crystal & space group & theory & magnetization M [μB/atom] \\
\hline
Ba3Sc4O9 & R-3m & PBE & 0.00 \\
BiF$_2$OTl & No. 11 & r2SCAN & 0.00 \\